DFT results

GaAs in F-43m, No. 216 ([100] tensile test at a constant confining pressure of 8 GPa, other stresses relaxed, stress and strain measured from the hydrostatically compressed state) was studied in DFT-r2SCAN, where its separation of the gallium–arsenic neighbours most extended by the load at 12.5% applied tensile strain equals 2.431 Å, its separation of the gallium–arsenic neighbours most extended by the load at 15% applied tensile strain equals 2.445 Å, its separation of the gallium–arsenic neighbours most extended by the load at 17.5% applied tensile strain equals 2.460 Å, its separation of the gallium–arsenic neighbours most extended by the load at 20% applied tensile strain equals 2.476 Å, its separation of the gallium–arsenic neighbours most extended by the load at 22.5% applied tensile strain equals 2.492 Å and its separation of the gallium–arsenic neighbours most extended by the load at 25% applied tensile strain equals 2.507 Å.